RPA@r2SCAN predicts that Ga4B2N4AsP (Cm) has a ΔH_mix relative to Ga2BN2P (Imm2) and Ga2BN2As (Imm2) of 1.626 meV per atom.